First-principles data

[Ziman's formula (on r²SCAN's electron-phonon coupling, with PBEsol's spin-orbit correction)] LiAu7 (Fm-3m), spin-orbit: if heavy: rise of the phonon-limited resistivity with temperature at 300 K in r2SCAN, with any correction for spin-orbit coupling = 0.342 % per K
[Ziman's formula (on r²SCAN's electron-phonon coupling, with PBEsol's spin-orbit correction)] Bi4CsHf3Sb (P6/mmm), spin-orbit: if heavy: rise of the phonon-limited resistivity with temperature at 300 K in r2SCAN, with any correction for spin-orbit coupling = 0.342 % per K
[Ziman's formula (on r²SCAN's electron-phonon coupling, with PBEsol's spin-orbit correction)] ThAl2 (P6/mmm), spin-orbit: if heavy: rise of the phonon-limited resistivity with temperature at 300 K in r2SCAN, with any correction for spin-orbit coupling = 0.379 % per K
[Ziman's formula (on r²SCAN's electron-phonon coupling, with PBEsol's spin-orbit correction)] CHf4N3 (Pm-3m), spin-orbit: if heavy: rise of the phonon-limited resistivity with temperature at 300 K in r2SCAN, with any correction for spin-orbit coupling = 0.422 % per K
[Ziman's formula (on r²SCAN's electron-phonon coupling, with PBEsol's spin-orbit correction)] Ba8PtRh2 (C2/m): rise of the phonon-limited resistivity with temperature at 300 K in r2SCAN, with any correction for spin-orbit coupling = 0.337 % per K
[Ziman's formula (on r²SCAN's electron-phonon coupling, with PBEsol's spin-orbit correction)] CLu2Tl (R-3m), spin-orbit: if heavy: rise of the phonon-limited resistivity with temperature at 300 K in r2SCAN, with any correction for spin-orbit coupling = 0.354 % per K
[Ziman's formula (on r²SCAN's electron-phonon coupling, with PBEsol's spin-orbit correction)] As2CsIr2 (I4/mmm), spin-orbit: if heavy: rise of the phonon-limited resistivity with temperature at 300 K in r2SCAN, with any correction for spin-orbit coupling = 0.355 % per K
[Ziman's formula (on r²SCAN's electron-phonon coupling, with PBEsol's spin-orbit correction)] Cs3In6Sb2As4 (Immm), spin-orbit: if heavy: rise of the phonon-limited resistivity with temperature at 300 K in r2SCAN, with any correction for spin-orbit coupling = 0.341 % per K
[Ziman's formula (on r²SCAN's electron-phonon coupling, with PBEsol's spin-orbit correction)] GeIr3Sn2 (P-62m), spin-orbit: if heavy: rise of the phonon-limited resistivity with temperature at 300 K in r2SCAN, with any correction for spin-orbit coupling = 0.352 % per K
[Ziman's formula (on r²SCAN's electron-phonon coupling, with PBEsol's spin-orbit correction)] CNScTa (P4/mmm), spin-orbit: if heavy: rise of the phonon-limited resistivity with temperature at 300 K in r2SCAN, with any correction for spin-orbit coupling = 0.440 % per K
[Ziman's formula (on r²SCAN's electron-phonon coupling, with PBEsol's spin-orbit correction)] hafnium nitride (HfN) (P63/mmc), spin-orbit: if heavy: rise of the phonon-limited resistivity with temperature at 300 K in r2SCAN, with any correction for spin-orbit coupling = 0.437 % per K
[Ziman's formula (on r²SCAN's electron-phonon coupling, with PBEsol's spin-orbit correction)] WP (P63/mmc): rise of the phonon-limited resistivity with temperature at 300 K in r2SCAN, with any correction for spin-orbit coupling = 0.363 % per K